{"formula": "PbGa2I6", "sg": "R3", "xc": "r²SCAN+rVV10 (on a learned potential's structures, which DFT didn't relax again where its forces were small, with any size correction from that potential's own relaxations)", "migration barrier for I by vacancies along the easiest path [eV]": 0.58}